Computed values

With GGA-PBEsol, we obtain for a 2-atom Co cluster on CH$_{3}$-terminated Si(111), with one CH$_{3}$ per top-layer Si atom (unreacted adsorbed state) (remark: the same calculation in r2SCAN+rVV10 missed its lab check; may include a change of the surface itself; an atom lies within the surface; a much lower form may have been missed; the flat form isn't level) an energy of the heaped or upright form less the flat-lying form of 5.93 eV.
Calculations on one Pd atom on free-standing pristine monolayer h-BN, at 2% biaxial tension (where it lands, in a periodic sheet of 72 atoms) with HSE06+rVV10 on r2SCAN+rVV10 geometries yield a HOMO energy referenced to vacuum at the atom-bearing face of -5.38 eV and an energy of the lowest unoccupied state referenced to the atom-side vacuum level of -2.18 eV.
With LAK on r2SCAN geometries, we obtain for an O atom (bonded to 3 In and 1 Ga; 3.31 Å from the defect) at an O vacancy holding two H (charge +2; as one H on metal and a hydroxyl; the missing O was bonded to 3 In and 1 Zn; nearest metals Zn at 1.9 Å, In at 2.0 Å, In at 2.3 Å, In at 2.9 Å and Zn at 3.7 Å) in non-crystalline In–Ga–Zn oxide with [In]:[Ga]:[Zn] = 1:1:2 (remark: such values missed their lab check; a learned potential made the glass) a ¹⁷O C_Q of 1.86 MHz.
With r2SCAN+rVV10, we obtain for the reaction [C4H9O3P]H* + HfCl4 → [C4H9O3P]HfCl3* + HCl at a full inhibitor layer of butylphosphonic acid (bound by BuPO3H2 → PC4H10O3* + ½ H2; 5.6 per nm²), less one molecule per cell, on TiN(100) (clean surface) (surface cell area 1.78 nm²) (remark: not checked against measurements; an unconfirmed saddle) an E$_{TS}$ − E(separated reactants) of 1.21 eV and a surface reaction barrier starting from the adsorbed state of 1.69 eV.
With LC-ωPBE-D3(BJ)/SMD//B3LYP-D4 with no outer waters, we obtain for the aqueous equilibrium [SiO(OH)3]⁻ + C6H5NO2 ⇌ [Si(C6H4NO2)(OH)4]⁻ (ligand, in any protonation state: picolinate) (remark: not checked against measurements, and ωB97M-V/SMD's mean absolute error on binding constants is 8.1 log units) a log K$_{eq}$ at 25 °C of -2.1.
Calculations on the reaction Ta(NMe2)5 → Ta(NMe2)4* + NMe2* (Ta(NMe2)5 = pentakis(dimethylamido)tantalum) at a full inhibitor layer of butanethiol (bound by BuSH → C4H9S* + ½ H2; 5.7 per nm²), less one molecule per cell, on bare Ru(0001) (1.57 nm² cell, gas at 10 Pa) with transition-state theory on rev-vdW-DF2//r2SCAN+rVV10 (remark: not checked against measurements; from a constrained structure, not a true saddle; the final products' energy is unknown; with estimated vibrations) yield a log10 of net reaction events per site per second at 150 °C, disregarding competing reactions of -78.6, a log10 of net reaction events per site per second at 250 °C, disregarding competing reactions of -64.8 and a log10 of net reaction events per site per second at 350 °C, disregarding competing reactions of -55.5.
Calculations on a surface Mo atom (bonded to 10 Mo, and to F of the adsorbate; level with the adsorbate-free surface's top heavy atom; one of 5 alike) beside the adsorbed product of the step WF6 → WF5* + F* on bare Mo(110) (coverage 0.89 per nm²) with r2SCAN on r2SCAN+rVV10 geometries (remark: the product may have lower forms) yield a ground-state Bader charge of Mo of 0.13 e, an atoms-in-molecules (AIM) charge on Mo with the core vacancy present and its charge counted of -0.28 e and a max–min spread in initial-state Mo 3d5/2 chemical shifts among like atoms of 0.23 eV.
With LAK on r2SCAN geometries, we obtain for an In atom (bonded to 5 O at 2.07 to 2.17 Å) in non-crystalline In–Ga–Zn oxide with [In]:[Ga]:[Zn] = 4:1:1 (melt-quench model no. 4, without defects) (remark: such values missed their lab check, which had only other elements; a learned potential made the glass) a ¹¹⁵In quadrupolar coupling constant C_Q of -199 MHz.